According to DFT (r2SCAN), Mg4VO5 in P-3m1 has a bulk modulus B0 of 169 GPa.

At the DFT (r2SCAN) level, tetragonal CoGeS3 in P42/mnm shows a bulk modulus B0 of 31 GPa.